DFT results

crystal & system & method & remark & result \\
\hline
P_N at the 180° (101̄0) domain wall in wurtzite GaN & IDB* boundary (zigzag), defect carrying charge 0, sheet density of one defect per 99 Å² & r2SCAN on r2SCAN+rVV10 geometries & not checked against measurements & E_bind (defect–wall, positive when attractive) 0.017 eV; absolute value of the defect energy difference between the two domains 0.000 eV \\
Si_Ga at the 180° (101̄0) domain wall in wurtzite GaN & IDB* boundary (zigzag), defect carrying charge +1, sheet density of one defect per 99 Å² & r2SCAN on r2SCAN+rVV10 geometries & not checked against measurements; uncorrected for its images' field, which can attract the wall & E_bind (defect–wall, positive when attractive) 0.183 eV; absolute value of the defect energy difference between the two domains 0.000 eV \\
Ca_Ga at the 180° (101̄0) domain wall in wurtzite GaN & IDB* boundary (zigzag), defect carrying charge -1, sheet density of one defect per 99 Å² & r2SCAN on r2SCAN+rVV10 geometries & not checked against measurements; uncorrected for its images' field, which can attract the wall & E_bind (defect–wall, positive when attractive) 0.195 eV; absolute value of the defect energy difference between the two domains 0.000 eV \\
Al_Zn at the 180° (112̄0) domain wall in wurtzite ZnO & armchair inversion domain boundary, charge state +1, one defect per 116 Å² of wall area & r2SCAN+rVV10 & not checked against measurements; uncorrected for its images' field, which can attract the wall & E_bind (defect–wall, positive when attractive) 0.053 eV; absolute value of the defect energy difference between the two domains 0.000 eV \\
interstitial proton bonded to nitrogen at a (112̄0)-oriented 180° domain wall of wurtzite AlN & armchair inversion domain boundary, charge state +1, one defect per 107 Å² of wall area & r2SCAN+rVV10 & not checked against measurements; the defect partly reverses its neighbours; uncorrected for its images' field, which can attract the wall & E_bind (defect–wall, positive when attractive) 0.450 eV; absolute value of the defect energy difference between the two domains 0.000 eV \\
Cr_Al at the 180° (213̄0) domain wall in wurtzite AlN & stepped IDB* (a kink each 2½ cells), propagating through movement of those kinks, net defect charge 0, one defect in each 82 Å² of wall & r2SCAN on r2SCAN+rVV10 geometries & not checked against measurements & E_bind (defect–wall, positive when attractive) 0.225 eV; absolute value of the defect energy difference between the two domains 0.000 eV \\
Zr in place of Hf at the 180° domain wall on (010) in polar orthorhombic (Pca21) Hf0.5Zr0.5O2 & with the tetragonal pattern reversed and the polar layers in register, which is locally Pbca, cations ordered in planes that alternate along c, at +1% biaxial strain across the polar axis, charge 0, defect at (0, 0, 0) of the non-polar parent's cell, one defect per 53 Å² of wall & HSE06 on r2SCAN+rVV10 geometries & not checked against measurements & E_bind (defect–wall, positive when attractive) 0.001 eV; absolute value of the defect energy difference between the two domains 0.001 eV \\
a vacancy of Li at the 180° domain wall on (11-20) in R3c LiNbO3 & the Y wall, charge -1, defect at (0.25, 0.25, 0.25) of the non-polar parent's rhombohedral cell, one defect per 82 Å² of wall & LDA on r2SCAN+rVV10 geometries & not checked against measurements; uncorrected for its images' field, which can attract the wall & E_bind (defect–wall, positive when attractive) 0.085 eV; absolute value of the defect energy difference between the two domains 0.004 eV \\
H_i⁺ bonded to O at the 180° domain boundary on the (010) plane in polar Pca2₁ HfO₂ & Pbca-like boundary, tetragonal distortion in antiphase, polar layers in registry, net defect charge +1 e, at reduced coordinates (0.25, 0.75, 0.25) of the nonpolar parent phase, 3-fold O site, one defect every 53 Å² of boundary & PBEsol on r2SCAN+rVV10 geometries & not checked against measurements; uncorrected for its images' field, which can attract the wall & E_bind (defect–wall, positive when attractive) 0.013 eV; absolute value of the defect energy difference between the two domains 0.000 eV \\
Zr on the Hf sublattice at the 180° domain boundary on (010) in polar orthorhombic HfO₂ (Pca2_1, No. 29) & defect of charge 0 at (0, 0, 0) in paraelectric parent coordinates, one per 53 Å² of Pbca-like wall, tetragonal pattern inverted, polar layers unshifted & LDA on r2SCAN+rVV10 geometries & not checked against measurements & E_bind (defect–wall, positive when attractive) 0.001 eV; absolute value of the defect energy difference between the two domains 0.000 eV \\
missing O atom at the (100) 180° domain wall of ferroelectric orthorhombic HfO₂ (space group Pca2₁) & with the tetragonal pattern reversed and the polar layers in register, charge 0, defect at (0.25, 0.25, 0.25) of the non-polar parent's cell, 4-fold O site, one defect per 51 Å² of wall & r2SCAN on r2SCAN+rVV10 geometries & not checked against measurements & E_bind (defect–wall, positive when attractive) 0.096 eV; absolute value of the defect energy difference between the two domains 0.000 eV \\
Gd on the Hf sublattice at the 180° domain boundary on (100) in polar orthorhombic HfO₂ (Pca2_1, No. 29) & with the tetragonal pattern reversed and the polar layers in register, charge -1, defect at (0, 0, 0) of the non-polar parent's cell, one defect per 51 Å² of wall & r2SCAN+rVV10 & not checked against measurements; uncorrected for its images' field, which can attract the wall & E_bind (defect–wall, positive when attractive) 0.222 eV; absolute value of the defect energy difference between the two domains 0.002 eV \\
Y_Hf–V_O pair at the 180° domain wall lying in the (100) plane of the polar o-phase (Pca2₁) of Hf₀.₅Zr₀.₅O₂ & tetragonal pattern of opposite sign on the two sides, aligned polar layers, cation types alternating layer by layer along c, two-site defect carrying charge +1 at (0, 0, 0) and (-0.25, -0.25, 0.25) in the high-symmetry nonpolar cell, 3-coordinate O position, 1 defect per 51 Å² of DW & LDA on r2SCAN+rVV10 geometries & not checked against measurements; the wall doesn't stay at some places; the wall slides freely from some places; the wall is held partway through a step, so it depends on the defects' spacing; uncorrected for its images' field, which can attract the wall & E_bind (defect–wall, positive when attractive) 0.991 eV \\
Y_Hf–V_O pair at the 180° domain wall lying in the (010) plane of the polar o-phase (Pca2₁) of HfO₂ & DW with no tetragonal-mode reversal or polar-layer shift, charge state +1, complex at (0, 0, 0) and (-0.25, -0.25, 0.25) of the nonpolar parent, 3-coordinate O site, 53 Å² of DW per complex & r2SCAN on r2SCAN+rVV10 geometries & not checked against measurements; the wall slides freely from some places; uncorrected for its images' field, which can attract the wall & E_bind (defect–wall, positive when attractive) 1.118 eV \\
V_N at a (112̄0) 180° domain wall in wurtzite AlN & armchair inversion domain boundary, charge state +3, one defect per 107 Å² of wall area & r2SCAN on r2SCAN+rVV10 geometries & not checked against measurements; uncorrected for its images' field, which can attract the wall & E_bind (defect–wall, positive when attractive) 0.288 eV; absolute value of the defect energy difference between the two domains 0.000 eV \\
N in place of O at the 180° domain wall on (100) in tetragonal PbTiO3 & with a and b clamped to SrTiO3, charge -1, defect at (0.5, 0, 0.5) of the non-polar parent's cell, one defect per 65 Å² of wall & r2SCAN+rVV10 & not checked against measurements; uncorrected for its images' field, which can attract the wall & E_bind (defect–wall, positive when attractive) 0.043 eV; absolute value of the defect energy difference between the two domains 0.001 eV \\
Si_Hf–V_O pair at the 180° domain wall lying in the (010) plane of the polar o-phase (Pca2₁) of HfO₂ & Pbca-type wall reversing the tetragonal pattern but keeping polar-layer registry, q = 0 complex involving a 3-coordinate O site, at (0, 0, 0) and (0.25, -0.25, -0.25) in the paraelectric parent cell, one per 53 Å² of wall & PBEsol on r2SCAN+rVV10 geometries & not checked against measurements; the defect partly reverses its neighbours & E_bind (defect–wall, positive when attractive) -0.020 eV; absolute value of the defect energy difference between the two domains 0.137 eV \\
In_Al at the 180° (101̄0) domain wall in wurtzite AlN & IDB* boundary (zigzag), defect carrying charge 0, sheet density of one defect per 93 Å² & HSE06 on r2SCAN+rVV10 geometries & not checked against measurements & E_bind (defect–wall, positive when attractive) 0.006 eV; absolute value of the defect energy difference between the two domains 0.000 eV \\
Y_Zr–V_O pair at the 180° domain wall lying in the (100) plane of the polar o-phase (Pca2₁) of ZrO₂ & with the tetragonal pattern reversed and the polar layers in register, charge +1, defect at (0, 0, 0) and (-0.25, -0.25, 0.25) of the non-polar parent's cell, 3-fold O site, one defect per 51 Å² of wall & PBEsol on r2SCAN+rVV10 geometries & not checked against measurements; the wall slides freely from some places; the wall is held partway through a step, so it depends on the defects' spacing; uncorrected for its images' field, which can attract the wall & E_bind (defect–wall, positive when attractive) 0.979 eV \\
Sc_Ga at the 180° (213̄0) domain wall in wurtzite GaN & stepped IDB* (a kink each 2½ cells), propagating through movement of those kinks, net defect charge 0, one defect in each 87 Å² of wall & PBEsol on r2SCAN+rVV10 geometries & not checked against measurements & E_bind (defect–wall, positive when attractive) 0.129 eV; absolute value of the defect energy difference between the two domains 0.000 eV \\
Sc on the Zr sublattice at the 180° domain boundary on (010) in polar orthorhombic ZrO₂ (Pca2_1, No. 29) & DW type: tetragonal pattern conserved with no polar-layer offset, charge: -1, defect position in nonpolar parent cell: (0, 0, 0), DW area per defect: 54 Å² & r2SCAN on r2SCAN+rVV10 geometries & not checked against measurements; the wall slides freely from some places; uncorrected for its images' field, which can attract the wall & E_bind (defect–wall, positive when attractive) 0.000 eV \\
Bi in place of Ba at the 180° domain wall on (100) in tetragonal BaTiO3 & with a and b clamped to SrTiO3, charge +1, defect at (0, 0, 0) of the non-polar parent's cell, one defect per 65 Å² of wall & HSE06 on r2SCAN+rVV10 geometries & not checked against measurements; the defect partly reverses its neighbours; uncorrected for its images' field, which can attract the wall & E_bind (defect–wall, positive when attractive) 0.002 eV; absolute value of the defect energy difference between the two domains 0.000 eV \\
Al_Hf–V_O pair at the 180° domain wall lying in the (100) plane of the polar o-phase (Pca2₁) of HfO₂ & DW with no tetragonal-mode reversal or polar-layer shift, charge state +1, complex at (0, 0, 0) and (0.25, -0.25, 0.25) of the nonpolar parent, 3-coordinate O site, 51 Å² of DW per complex & r2SCAN+rVV10 & not checked against measurements; the wall slides freely from some places; the fixed cell favours places midway through a step; uncorrected for its images' field, which can attract the wall & E_bind (defect–wall, positive when attractive) 0.254 eV \\
N on the O sublattice at the 180° domain boundary on (100) in polar orthorhombic Hf₀.₅Zr₀.₅O₂ (Pca2_1, No. 29) & with the tetragonal pattern reversed and the polar layers in register, cations ordered in planes that alternate along c, charge -1, defect at (0.25, 0.75, 0.25) of the non-polar parent's cell, 3-fold O site, one defect per 51 Å² of wall & HSE06 on r2SCAN+rVV10 geometries & not checked against measurements; the wall doesn't stay at some places; uncorrected for its images' field, which can attract the wall & E_bind (defect–wall, positive when attractive) 0.031 eV \\